Within rev-vdW-DF2, the band of the Hf-O stretch of O bonded to Hf and Zn (mixed with the motion of the slab's own bonds; one mode per cell) at the reacting site after the step Zn-O-H* + Hf(NMe2)4 → Zn-O-Hf(NMe2)3* + HNMe2 (earlier: ZnMe2 binds at O-H and loses Me as CH4, then H2O replaces the grafted group's Me with OH, releasing CH4) on alpha-cristobalite SiO$_2$ (101) surface carrying 4.9 × 10¹⁴ single silanols/cm² (1.6 nm² surface cell) (remark: not checked against measurements; the product may have lower forms; less sure, as it couples to atoms that were held) is found to have an infrared intensity I$_⊥$ (per cell, field perpendicular to the surface plane) of 190 km/mol.